Simulation summary

VASP (PBEsol, Makov-Payne) run on three-coordinated O vacancy next to Ti and Sc dopants in HfO₂ (Δμ(O) = −4.15 eV) finished: depth of the first electron = 1.17 eV, relaxation energy of the first electron = 0.907 eV, binding energy = 1.42 eV